First-principles data

When the (010) surface plane of orthorhombic niobium ruthenium phosphide (NbRuP) (Pnma) (7.4 Å thick film) is calculated with WC, the work function is 4.23 eV.

When a (001) film of Ba4PtP (about 10 Å thick (on the ordered crystal's own axes), with Pd for the outermost Pt) is calculated with HSEsol, the work function is 2.35 eV.

When the (10-11) surface plane of rhombohedral Cu3Al2 intermetallic (R-3m) (7.0 Å thick film) is calculated with PBEsol, the work function is 4.34 eV.

We ran optPBE-vdW on a (111) thin film of yttrium aluminum carbide (Y6Al2C) (thickness: approx. 11 Å, indexing: ordered cell, substitution: Ga for outermost Al) and found that its work function is 3.71 eV.

We ran optPBE-vdW on the (11-20) surface plane of rhombohedral La2PtAl intermetallic (R3m) (11.3 Å thick film) and found that its work function is 3.43 eV.

We ran TASK on a (100) film of SrCu2As2 (about 11 Å thick (on the ordered crystal's own axes)) and found that its work function is 3.53 eV.

When the (11-20) surface plane of trigonal manganese rhodium antimonide (Mn2Rh3Sb) (P-3m1) (8.7 Å thick film) is calculated with r²SCAN, the work function is 4.63 eV.

We ran rMS-RPBEl on the (10-10) surface plane of hexagonal Y3CoAl3Sn2 intermetallic (P-62m) (12.4 Å thick film) and found that its work function is 3.29 eV.

When the (001) surface plane of NiTi martensite (18.6 Å thick film) is calculated with rMS-RPBEl, the work function is 3.79 eV.

When a (10-10) film of Sr2RhGa6 (about 10 Å thick (on the ordered crystal's own axes)) is calculated with PBEsol, the work function is 2.78 eV.

When the (11-20) surface plane of rhombohedral Ti2Nb2C3N (R-3m) (6.2 Å thick film) is calculated with r2SCAN+SOC, the work function is 3.80 eV.

When the (010) surface plane of monoclinic Y2IrNi intermetallic (P2_1/m) (8.1 Å thick film) is calculated with HISS+SOC, the work function is 3.32 eV.

When the (10-10) surface plane of trigonal Sc3NiAu2 intermetallic (P-3m1) (4.0 Å thick film) is calculated with r²SCAN, the work function is 3.13 eV.

When the (110) surface plane of tetragonal TiTa2Ru4Al intermetallic (P4/mmm) (4.4 Å thick film) is calculated with r2SCAN+SOC, the work function is 4.59 eV.

We ran rMS-RPBEl on a (001) film of Zr3NbBi (about 11 Å thick (on the ordered crystal's own axes), with As for the outermost Bi) and found that its work function is 3.67 eV.

When the (10-10) surface of TaPd3 (P63/mmc) (14.2 Å film) is calculated with r²SCAN, the work function is 4.75 eV.

When the (001) surface plane of tetragonal zirconium tantalum nitride (Zr4TaN4) (I4/m) (6.9 Å thick film) is calculated with HISS, the work function is 2.98 eV.

We ran v2-sregTM on the (10-10) surface of Co2AlSi2 (P-3m1) (13.5 Å film) and found that its work function is 4.81 eV.

We ran r²SCAN on the (100) surface plane of monoclinic Co2Pt5Ni3 intermetallic (C2/m) (12.2 Å thick film) and found that its work function is 4.70 eV.

When the (010) surface plane of orthorhombic tantalum ruthenium silicide (TaRuSi) (Pnma) (5.8 Å thick film) is calculated with PBEsol, the work function is 4.76 eV.

When the (110) surface plane of tetragonal vanadium tungsten nitride (V3W3N4) (P4mm) (6.1 Å thick film) is calculated with HSE06, the work function is 3.76 eV.

We ran LDA on the (10-10) surface plane of hexagonal Hf3Pt2NiAl3 intermetallic (P-62m) (18.3 Å thick film) and found that its work function is 3.87 eV.

When the (110) surface plane of tetragonal hafnium zirconium vanadium nitride (HfZr3VN5) (I4mm) (6.7 Å thick film) is calculated with PBEsol (remark: not the ground state), the work function is 2.49 eV.

We ran SOGGA on the (100) surface of Sr2Pt2Pd2P3 (I-4m2) (8.3 Å film) and found that its work function is 3.84 eV.